crystal; symmetry; system; method; remark; result
TaSi2; #180; Sn interstitial (Sn_{i}); r²SCAN; "not checked against measurements; it pushes an atom of Si off its site"; heat of solution of Sn from bulk tin 5.63 eV
Pt atom inserted into amorphous Ta4N; -; geometry-optimized from the largest cavities, site average; RPBE on r²SCAN geometries; "not checked against measurements; a learned potential made the glass"; insertion energy relative to bulk Pt -1.60 eV
ZrN; #225; Rh interstitial (Rh_{i}); optB86b-vdW on r²SCAN geometries; "not checked against measurements; it pushes an atom of N off its site"; heat of solution of Rh from bulk rhodium 7.90 eV
Ru2Al3; #139; Ni on the Ru site (Ni_{Ru}); RPBE on r²SCAN geometries; not checked against measurements; heat of solution of nickel (references: bulk Ni and bulk Ru) 0.31 eV
ScAl; #221; Ca on the Sc site (Ca_{Sc}); RPBE on r²SCAN geometries; not checked against measurements; heat of solution of calcium (references: bulk Ca and bulk Sc) 0.85 eV
VC; #225; F bound to the C vacancy, F coordinated by 6 V and 12 C, vacancy formation energy included, F from HF releasing H2, removed C referenced to elemental C; PBEsol on rescaled r²SCAN geometries; "not checked against measurements; run without spin, though r2SCAN would give the crystal moments"; "dissolution energy neglecting zero-point vibrations -0.04 eV; solution energy with zero-point vibrational energy (ZPVE) evaluated at the r2SCAN level -0.11 eV"
Mo2N; #141; Na interstitial (Na_{i}); PBEsol on r²SCAN geometries; "not checked against measurements; the host's order may not be its lowest; the perfect host can distort, which makes this less sure"; heat of solution of Na from bulk sodium 6.65 eV
MoP; P-6m2; In on Mo's site, rich limits set by the pure elements or spontaneous vacancies, ignoring other compounds; PBEsol on r²SCAN geometries; not checked against measurements; "defect formation energy of dissolved In, Mo-rich chemical potentials, bulk In reference 4.28 eV; defect formation energy of dissolved In, P-rich chemical potentials, bulk In reference 2.75 eV"
Al3Sc; #221; Ca on the Sc site (Ca_{Sc}), chemical potentials bounded by the elemental phases or spontaneous vacancy formation, competing compounds not considered; RPBE on r²SCAN geometries; not checked against measurements; "defect formation energy of dissolved Ca, Al-rich chemical potentials, bulk Ca reference -0.39 eV; defect formation energy of dissolved Ca, Sc-rich chemical potentials, bulk Ca reference 1.36 eV"
Ta4N5; #87; Bi on the N site (Bi_{N}), energetically preferred site among the inequivalent ones; optB86b-vdW on r²SCAN geometries; not checked against measurements; defect formation energy of dissolved Bi, chemical potentials set by bulk Bi and N2 8.74 eV
Nb2N; #162; Sn interstitial (Sn_{i}); r²SCAN; "not checked against measurements; a lower, disordered structure isn't counted; it pushes an atom of N off its site"; heat of solution of Sn from bulk tin 8.23 eV
V2N; #162; Fe on the N site (Fe_{N}), energetically preferred site among the inequivalent ones; PBEsol on r²SCAN geometries; not checked against measurements; defect formation energy of dissolved Fe, chemical potentials set by bulk Fe and N2 5.65 eV
Ti3SiC2; #194; Ir interstitial (Ir_{i}); RPBE on r²SCAN geometries; not checked against measurements; heat of solution of Ir from bulk iridium 0.18 eV
Ta; #229; Be substitutional (Be_{Ta}); RPBE on r²SCAN geometries; not checked against measurements; heat of solution of Be from bulk beryllium 0.96 eV
Ni2Al3; #164; Ga on the Al site (Ga_{Al}), energetically preferred site among the inequivalent ones; optB86b-vdW on r²SCAN geometries; not checked against measurements; heat of solution of gallium (references: bulk Ga and bulk Al) 0.31 eV
WSi2; #139; Cd on the Si site (Cd_{Si}); RPBE on r²SCAN geometries; "not checked against measurements; may not be converged with the cell's size"; heat of solution of cadmium (references: bulk Cd and bulk Si) 2.67 eV
HfC (hafnium monocarbide); Fm-3m; Mn incorporated on the C sublattice; PBEsol on r²SCAN geometries; not checked against measurements; heat of solution of manganese (references: bulk Mn, diamond-phase carbon) 6.45 eV
amorphous-phase Ta3N5; -; one He atom, deepest energy well in a single cell, centered 2.6 Å from the closest atom of the undisturbed matrix, with a closest contact of 2.61 Å between He and N; r²SCAN+rVV10; "not checked against measurements; a learned potential made the glass"; "E_sol (vs. free gas, < 0 if bound) 0.12 eV; zero-point vibrational energy (ZPVE) correction to the solution energy 0.05 eV"
TiAlN2; #141; Cd interstitial (Cd_{i}), ordered phase of the alloy; r²SCAN; "not checked against measurements; a lower, disordered structure isn't counted; it pushes an atom of Ti off its site"; heat of solution of Cd from bulk cadmium 12.50 eV
Rh interstitial defect in hydrogenated amorphous silicon nitride with excess Si (SiN:H, 13 at.% H); -; charge state +3, E_F at midgap, averaged over the lowest-energy site of each cell; PBEsol on r²SCAN geometries; "not checked against measurements; the glass is a bond-switching model"; "insertion energy relative to bulk Rh 3.97 eV; solution energy (atomic Rh reference) -2.71 eV"
an extra Ge atom in amorphous Ta50C25N25; -; relaxed from the largest voids, mean over sites; RPBE on r²SCAN geometries; "not checked against measurements; a learned potential made the glass; the glass settled further at some sites"; insertion energy relative to bulk Ge 1.01 eV
VN; #187; Mn on the N site (Mn_{N}), chemical potentials bounded by the elemental phases or spontaneous vacancy formation, competing compounds not considered; optB86b-vdW on r²SCAN geometries; not checked against measurements; "defect formation energy of dissolved Mn, V-rich chemical potentials, bulk Mn reference 4.33 eV; defect formation energy of dissolved Mn, N-rich chemical potentials, bulk Mn reference 7.07 eV"
IrAl; #221; I bound to the Al vacancy, I coordinated by 8 Ir and 6 Al, vacancy formation energy included, I from HI releasing H2, removed Al referenced to elemental Al; r²SCAN+rVV10 on rescaled r²SCAN geometries; "not checked against measurements; the real crystal is probably full of vacancies, unlike this ideal one"; "dissolution energy neglecting zero-point vibrations 8.54 eV; solution energy with zero-point vibrational energy (ZPVE) evaluated at the r2SCAN level 8.55 eV"
RuTi; Pm-3m; Cl trapped at a vacancy of Ru, Cl next to 4 Ti and 1 Ru, including the vacancy's formation, Cl taken from Cl2 gas, removed Ru referred to the pure element; r²SCAN; not checked against measurements; "dissolution energy neglecting zero-point vibrations 3.34 eV; solution energy E_sol including zero-point energy 3.37 eV"